NiDyP (space group P6<sub>3</sub>/mmc), (0001) surface plane, outermost layer a half layer of Dy, subsurface P; r2SCAN meta-GGA; isotropic surface stress f (tensile positive): 0.0 N/m